trigonal ordered Ga$_{0.25}$Al$_{0.75}$Sb$_{0.25}$As$_{0.75}$ [P3m1] by SCAN0 -> calculated direct band gap 1.484 eV